[rev-vdW-DF2] the reaction cyclo[CH(O)CHCHCHCH]* → CHCHCHCH(CH)O* on Mo(111) (remark: not checked against measurements): reaction energy for separately adsorbed reactants and products = -0.11 eV
[rev-vdW-DF2//r2SCAN+rVV10] a-SiO2 slab with 4.1 surface OH per nm², reaction Mo(CO)6 → Mo(CO)5* + CO at a full inhibitor layer of acetic acid (bound by AcOH + OH* → C2H3O2* + H2O; 3.4 per nm²), less one molecule per cell,, 1.45 nm² cell (remark: not checked against measurements; one patch of a glass that a learned potential made; the slab has a lower form): ETS relative to the separated reactants = 0.91 eV, ETS − EIS, with the adsorbed state as initial state (IS) = 1.42 eV, shift of the transition-state energy by the inhibitor, inhibited less uninhibited surface, each at its best site = 0.39 eV, reaction energy to the adsorbed products, relative to the separated reactants = 0.64 eV, reaction energy to the fully separated products, referenced to the separated reactants = 0.80 eV
[HSE06 (relaxed in HSE06)] interstitial oxygen in low-density amorphous InGaZnO4 (5.53 g/cm³), at a site where it rests at charge 0 as a peroxide ion, with O bonded to Zn at 2.09 Å, In at 2.12 Å, and O bonded to Zn at 2.14 Å, In at 2.15 Å, Fermi level at the conduction band minimum, against ½O2 (remark: a learned potential made the glass; not checked against measurements, and a related check on crystals missed; one site in one model): energy of formation for charge state 0 = 0.90 eV, energy of formation for charge state -2 = -2.02 eV
[r2SCAN on r2SCAN+rVV10 geometries] freestanding HfO2 membrane with (-111) faces and 6 cation layers, derived from the monoclinic P21/c polymorph, 2×1 cell, bare, doped with 2 Al for Hf and 1 O vacancy per 87 Å² cell, dopants in the second cation layer (remark: not checked against measurements): dissolution energy of α-Al₂O₃ in the host, with monoclinic HfO2 expelled = 1.420 eV per Al, vacuum-level step change ΔΔE_vac (doped minus undoped, dopant side minus opposite side) = -0.25 eV